Calculated properties

At the DFT (r2SCAN) level, Au-vacancy-assisted migration of Au-site Ge in gold (space group Fm-3m, cubic) (fcc) shows a 3D migration energy barrier E_m of 0.35 eV, a peak energy of the highest guest-atom jump of 0.14 eV, an activation energy for diffusion of 0.64 eV, a formation energy of a vacancy of 0.46 eV and a vacancy–solute binding energy (positive values indicate attraction) of 0.17 eV. Measurements on Au (phase not stated) find an activation energy of diffusion of 145 kJ/mol (for Ge, 1010 to 1287 K, radiotracer).
According to CCSD(T) embedded in RPA+, Na_i diffusion in tin dioxide (rutile, q = +1) (remark: this method missed its lab check) has a migration energy along the [0 0 1] direction of 0.25 eV.
According to hybrid DFT (HSE06), B_i diffusion in gallium nitride (space group P63mc, hexagonal) (wurtzite, q = +1) has a migration barrier in the (0 0 1) plane of 1.33 eV.
At the DFT (r2SCAN) level, In migration by the interstitial mechanism in SiGe (ordered zinc-blende, charge +1) (remark: In r2SCAN the search met a form with two or more host atoms on other elements' sites, 1.3 eV under the path's top) shows an energy barrier for migration in three dimensions of 1.45 eV.